Simulation summary

Q: What does r²SCAN ΔSCF give for the complex formed by a F-on-C substitution and a Si monovacancy in 4H-SiC (4H polytype, charge -1, on the Si site with 4 C at 1.88 to 1.89 Å and the C site with 4 Si at 1.88 to 1.90 Å, atom: Si with 3 C at 1.83 to 1.84 Å and 1 F at 1.91 Å, 1.9 Å from the defect) (remark: such values missed their lab check; the frozen core may make Si's shifts 10 to 20% too large; less sure, as charge may have moved towards the hole)?
A: The core-level Si 2p binding-energy shift (relative to the same site in the perfect crystal) is 0.91 eV, the core-level Si 2p binding-energy shift (relative to the mean over Si's sites in the perfect crystal) is 0.89 eV and the final-state (screening) part of the Si 2p shift (relative to the same site in the perfect crystal) is -0.08 eV.

Task: estimate the HSE06 on r²SCAN geometries result for a Ga atom (neighbours O at 1.86, 1.87, 1.88 and 1.92 Å; nearest metal Ga at 3.01 Å; 2.22 Å from the defect) at an O vacancy (charge +1; the missing O was bonded to 1 In and 3 Ga; nearest metals Ga at 1.9 Å, Ga at 2.2 Å, Ga at 2.3 Å, In at 2.5 Å and Ga at 3.4 Å) in amorphous In-Ga mixed oxide with a molar In-to-Ga ratio of 1:5 (remark: a learned potential made the glass; this form is never the stable one in HSE06).
Answer: net s spin on the atom (in its PAW sphere) 0.010 electrons, net p spin on the atom (in its PAW sphere) 0.010 electrons and net d spin on the atom (in its PAW sphere) 0.005 electrons

Task: estimate the PBEsol ΔSCF on r²SCAN geometries result for the complex formed by a Sn-on-Hf substitution and a native O interstitial in monoclinic HfO$_2$ (charge +2, atom: Sn with 7 O at 2.04 to 2.44 Å, part of the defect) (remark: such values missed their lab check, which had only other elements).
Answer: core-level Sn 3d binding-energy shift (relative to Sn on Hf's site at charge 0) 0.65 eV

Task: estimate the PBE0-D3(BJ)//ωB97X-D3(BJ) result for the gas-phase ion-pair formation e⁻ + PtCl(CO)2 → PtCl(CO)⁻ + CO⁺ + e⁻ (remark: not checked against measurements).
Answer: thermochemical threshold energy at 0 K 11.64 eV

Task: estimate the r2SCAN meta-GGA result for an O atom (bonded to 1 In and 2 Ga; 3.68 Å from the defect) at an O vacancy holding one H (charge -1; as H on metal; the missing O was bonded to 3 In; nearest metals In at 1.6 Å, In at 1.9 Å, In at 2.1 Å, Zn at 3.0 Å and Zn at 3.3 Å) in underdense amorphous InGaZnO$_4$ of density 4.75 g/cm³ (remark: such values missed their lab check; a learned potential made the glass; it may ionize in a larger cell; metals trap two of the electrons, and in HSE06 such forms are almost never as stable as charge +1).
Answer: quadrupole coupling C_Q of ¹⁷O 5.31 MHz and field-gradient asymmetry η 0.33

Q: What does detailed balance with unit sticking on r²SCAN+rVV10//rev-vdW-DF2 give for Al(CH$_3$CH(CH$_2$)CH$_3$)Cl$_2$ adsorbed on Al/Ir-terminated IrAl(110) (remark: the same calculation in rev-vdW-DF2 missed its lab check on binding energies)?
A: The log10 of the desorption rate constant in s⁻¹ (200 °C) is -6.7, the log10 of the desorption rate constant in s⁻¹ (300 °C) is -2.3 and the log10 of the desorption rate constant in s⁻¹ (400 °C) is 0.6.

Task: estimate the r²SCAN+rVV10 result for free-standing monolayer h-BN with a four-atom hole (one N and its three neighbours) whose 6 rim atoms each carry one H, plus one adsorbed Ta atom (adsorption site, 74-atom periodic sheet).
Answer: highest filled level relative to the vacuum (on the atom's side) -3.88 eV and lowest empty level relative to the vacuum (on the atom's side) -2.47 eV

Task: estimate the r²SCAN-D4//ωB97X-D3(BJ) result for the gas-phase ion-pair formation e⁻ + Ta(GeH3)Cl4 → TaCl4⁺ + GeH3⁻ + e⁻ (remark: not checked against measurements).
Answer: thermochemical threshold energy at 0 K 7.24 eV